First-principles data

formula, case, method, result
t-phase ZrO₂ (P42/nmc) with 3.12% Co (cation-site basis) and 1.56% compensating O vacancies (O-site basis), "relaxed lattice parameters and positions (zero stress), one Zr₃₁CoO₆₃ SQS, no configurational averaging", r²SCAN+rVV10, "Z*(Co), mean 2.32 e; Z*(Zr), mean 5.42 e; Z*(O), mean -2.71 e"
"cobalt-doped ZrO₂ in the polar Pca2_1 phase, Co on 9.38% of cation sites with compensating V_O on 4.69% of O sites", "relaxed lattice parameters and positions (zero stress), one Zr₂₉Co₃O₆₁ SQS, no configurational averaging", r²SCAN+rVV10, "Z*(Co), mean 2.25 e; Z*(Zr), mean 5.30 e; Z*(O), mean -2.63 e"
P21/c monoclinic phase of Hf₀.₅Zr₀.₅O₂ with Co dopants at 3.12% of cation sites and charge-neutralizing O vacancies at 1.56% of sites, "relaxed lattice parameters and positions (zero stress), one Zr₁₆Hf₁₅CoO₆₃ SQS, no configurational averaging", r²SCAN+rVV10, "Z*(Co), mean 2.23 e; Z*(Hf), mean 5.17 e; Z*(Zr), mean 5.23 e; Z*(O), mean -2.60 e"
"cobalt-doped HfO₂ in the polar Pca2_1 phase, Co on 6.25% of cation sites with compensating V_O on 3.12% of O sites", "relaxed lattice parameters and positions (zero stress), one Hf₃₀Co₂O₆₂ SQS, no configurational averaging", r²SCAN+rVV10, "Z*(Co), mean 2.28 e; Z*(Hf), mean 5.16 e; Z*(O), mean -2.57 e"